Simulation summary

r2SCAN+rVV10 gives Si-substituted perovskite BaTiO3 (1 Si on Ti sites per 8 formula units) (stress-free, space group Cm, pseudocubic axes a ≤ b ≤ c) (remark: not checked against measurements; functionals give different forms of the perovskite cell) a max. cell-angle deviation from 90° of 0.6 °.